First-principles data

Task: estimate the r²SCAN result for Ti2GaSb3 (P-4m2) (with the lattice vectors of Zr2GaSb3).
Answer: mean distance to the nearest neighbour 2.914 Å and mean distance from the Ti site to its 9 nearest neighbours 3.010 Å

Q: What does PBEsol give for CaPt5 (P6/mmm) (on the lattice of CePt5)?
A: The mean distance to the nearest neighbour is 2.734 Å and the mean distance from the Ca site to its 18 nearest neighbours is 3.320 Å.

Q: What does r²SCAN give for B2AsSb (R3m) (+2.4% biaxial strain parallel to (0001), zero out-of-plane strain)?
A: The mean distance to the nearest neighbour is 2.149 Å, the shortest distance from As to its first shell of neighbours is 2.072 Å and the longest distance from As to its first shell of neighbours is 2.205 Å.

Task: estimate the r²SCAN result for ordered AlP0.4As0.6 (I-4m2) (+2% biaxial strain parallel to (110), zero out-of-plane strain).
Answer: mean distance to the nearest neighbour 2.451 Å, shortest distance from Al to its first shell of neighbours 2.423 Å and longest distance from Al to its first shell of neighbours 2.479 Å

Task: estimate the r²SCAN result for KY2F7 (Cmmm) (with the lattice vectors of KSc2F7).
Answer: mean distance to the nearest neighbour 2.171 Å and mean distance from the Y site to its 7 nearest neighbours 2.137 Å

Q: What does r²SCAN give for GeSi2 (P-3m1) (+3% biaxial strain parallel to (0001), zero out-of-plane strain)?
A: The mean distance to the nearest neighbour is 2.405 Å, the shortest distance from Ge to its first shell of neighbours is 2.427 Å and the longest distance from Ge to its first shell of neighbours is 2.448 Å.

Q: What does r²SCAN give for CuScS2 (I-42d) (shear strain of +3.38% between the [001] and [110] directions)?
A: The mean distance to the nearest neighbour is 2.350 Å, the shortest distance from Cu to its first shell of neighbours is 2.317 Å and the longest distance from Cu to its first shell of neighbours is 2.329 Å.

Task: estimate the r²SCAN result for RbAg2YCl6 (R-3) (with the lattice vectors of KAg2YCl6).
Answer: mean distance to the nearest neighbour 2.715 Å and mean distance from the Rb site to its 6 nearest neighbours 3.212 Å

Q: What does r²SCAN give for Zn4Cu (I4/mmm) (with the lattice vectors of Pt4Cu)?
A: The mean distance to the nearest neighbour is 2.686 Å and the mean distance from the Zn site to its 12 nearest neighbours is 2.757 Å.

Task: estimate the r²SCAN result for InAl5As3Bi3 (P3m1) (with the lattice vectors of InAl5As3Sb3).
Answer: mean distance to the nearest neighbour 2.544 Å and mean distance from the Bi site to its 4 nearest neighbours 2.660 Å

Q: What does r2SCAN+D3(BJ) give for VMo2TaS8 (Pmm2) (shear strain of +3% between the [010] and [100] directions)?
A: The mean distance to the nearest neighbour is 2.388 Å, the shortest distance from V to its first shell of neighbours is 2.348 Å and the longest distance from V to its first shell of neighbours is 2.374 Å.

Q: What does r²SCAN give for Ba3La3AlGa2Si3 (C2) (with the lattice vectors of Ca3La3AlGa2Si3)?
A: The mean distance to the nearest neighbour is 2.824 Å and the mean distance from the Ba site to its 7 nearest neighbours is 3.263 Å.

Q: What does PBEsol give for ordered AlAs0.5Sb0.5 (P3m1) (-3.6% biaxial strain parallel to (10-10), zero out-of-plane strain)?
A: The mean distance to the nearest neighbour is 2.458 Å, the shortest distance from Sb to its first shell of neighbours is 2.558 Å and the longest distance from Sb to its first shell of neighbours is 2.593 Å.

Q: What does HSE06 give for ordered In0.5Al0.25Ga0.25P0.5Sb0.5 (Cm) (-2.4% biaxial strain parallel to (010), zero out-of-plane strain)?
A: The mean distance to the nearest neighbour is 2.465 Å, the shortest distance from Sb to its first shell of neighbours is 2.595 Å and the longest distance from Sb to its first shell of neighbours is 2.776 Å.

Task: estimate the r²SCAN result for ordered Mg0.875Cd0.125O (Cmmm) (with the lattice vectors of Mg7ZnO8).
Answer: mean distance to the nearest neighbour 2.054 Å and mean distance from the Cd site to its 6 nearest neighbours 2.191 Å

Q: What does r²SCAN give for NbAsP (C2/m) (+1.2% shear strain between [001] and [010])?
A: The mean distance to the nearest neighbour is 2.546 Å, the shortest distance from As to its first shell of neighbours is 2.400 Å and the longest distance from As to its first shell of neighbours is 2.781 Å.

Task: estimate the PBEsol result for Ba2Cu3S5 (Cmmm) (+3% biaxial strain parallel to (001), zero out-of-plane strain).
Answer: mean distance to the nearest neighbour 2.445 Å, shortest distance from S to its first shell of neighbours 2.219 Å and longest distance from S to its first shell of neighbours 2.503 Å

Task: estimate the HSE06 result for ordered GaP0.5As0.5 (P3m1) (shear strain of +1.12% between the [11-20] and [1-100] directions).
Answer: mean distance to the nearest neighbour 2.396 Å, shortest distance from P to its first shell of neighbours 2.376 Å and longest distance from P to its first shell of neighbours 2.401 Å

Task: estimate the r²SCAN result for ordered TiTa0.5Nb0.5Cu4 (C2/m) (+2% biaxial strain parallel to (010), zero out-of-plane strain).
Answer: mean distance to the nearest neighbour 2.509 Å, shortest distance from Ta to its first shell of neighbours 2.542 Å and longest distance from Ta to its first shell of neighbours 2.802 Å

Task: estimate the r²SCAN result for CoB (Pnma) (+3% biaxial strain parallel to (010), zero out-of-plane strain).
Answer: mean distance to the nearest neighbour 1.978 Å, shortest distance from B to its first shell of neighbours 1.840 Å and longest distance from B to its first shell of neighbours 2.162 Å

Q: What does r²SCAN give for ordered Cs0.5Na0.5MgSb (P-3m1) (with the lattice vectors of CsNaCd2Sb2)?
A: The mean distance to the nearest neighbour is 3.111 Å and the mean distance from the Mg site to its 7 nearest neighbours is 3.001 Å.

Task: estimate the r²SCAN result for cubic CdS (F-43m) (shear strain of +4.5% between the [110] and [001] directions).
Answer: mean distance to the nearest neighbour 2.543 Å, shortest distance from Cd to its first shell of neighbours 2.543 Å and longest distance from Cd to its first shell of neighbours 2.555 Å

Task: estimate the r²SCAN result for rock-salt CaO (Fm-3m) (-3% biaxial strain in the (111) plane, other dimensions held).
Answer: mean distance to the nearest neighbour 2.357 Å, shortest distance from Ca to its first shell of neighbours 2.357 Å and longest distance from Ca to its first shell of neighbours 2.357 Å

Q: What does r²SCAN give for FeB-type TiSi (Pnma) (+1% biaxial strain in the (001) plane, other dimensions held)?
A: The mean distance to the nearest neighbour is 2.488 Å, the shortest distance from Ti to its first shell of neighbours is 2.571 Å and the longest distance from Ti to its first shell of neighbours is 2.767 Å.

Task: estimate the r²SCAN result for ordered Ga0.5Al0.5As (P21/m) (with the lattice vectors of GaAlP2).
Answer: mean distance to the nearest neighbour 2.373 Å and mean distance from the As site to its 4 nearest neighbours 2.376 Å

Q: What does r2SCAN+rVV10 give for Zr2HfS2Se4 (P3m1) (on the lattice of Zr2PtS2Se4)?
A: The mean distance to the nearest neighbour is 2.615 Å and the mean distance from the Hf site to its 6 nearest neighbours is 2.602 Å.

Task: estimate the r²SCAN result for orthorhombic CsPbBr3 (Pnma) (+2.4% uniaxial deformation along [100], cell otherwise fixed).
Answer: mean distance to the nearest neighbour 3.128 Å, shortest distance from Pb to its first shell of neighbours 2.870 Å and longest distance from Pb to its first shell of neighbours 3.246 Å

Task: estimate the r²SCAN result for CdPbPAs (I212121) (with the lattice vectors of CdSnPAs).
Answer: mean distance to the nearest neighbour 2.565 Å and mean distance from the Pb site to its 4 nearest neighbours 2.627 Å

Q: What does r²SCAN give for Ni2PtAl3 (Cmmm) (with the lattice vectors of Ni2CuAl3)?
A: The mean distance to the nearest neighbour is 2.460 Å and the mean distance from the Pt site to its 14 nearest neighbours is 2.688 Å.

Q: What does r²SCAN give for HfMoSi (P-62m) (with the lattice vectors of TaMoSi)?
A: The mean distance to the nearest neighbour is 2.561 Å and the mean distance from the Hf site to its 11 nearest neighbours is 2.817 Å.

Task: estimate the r²SCAN result for GaAlN2 (R3m) (+2% biaxial strain in the (10-10) plane, other dimensions held).
Answer: mean distance to the nearest neighbour 1.930 Å, shortest distance from N to its first shell of neighbours 1.915 Å and longest distance from N to its first shell of neighbours 1.993 Å

Task: estimate the r²SCAN result for Pd2B (Pnnm) (-3.6% biaxial strain parallel to (100), zero out-of-plane strain).
Answer: mean distance to the nearest neighbour 2.068 Å, shortest distance from Pd to its first shell of neighbours 2.068 Å and longest distance from Pd to its first shell of neighbours 2.082 Å